DFT results

Q: What does optPBE-vdW give for MgZnO2 (Pmn21) (-0.8% biaxial strain in the (001) plane)?
A: The energy relative to the unstrained cell is 0.730 meV/atom and the mean in-plane stress, positive in tension is -1.070 GPa.

Q: What does PBEsol give for cubic ordered Ge₀.₅Si₂.₅N₄ (#216) (-1.6% uniaxial strain along [111])?
A: The energy relative to the unstrained cell is 4.798 meV/atom and the uniaxial stress, positive in tension is -11.31 GPa.

Q: What does r2SCAN give for Zn3MoN4 (Pmn21) (-3% biaxial strain in the (001) plane)?
A: The energy relative to the unstrained cell is 20.63 meV/atom and the mean in-plane stress, positive in tension is -9.350 GPa.

Task: estimate the r2SCAN+rVV10 result for monoclinic AgAuS (#11) (+2% biaxial strain in the (100) plane, other dimensions held).
Answer: energy relative to the unstrained cell 6.129 meV/atom and mean in-plane stress, positive in tension 2.188 GPa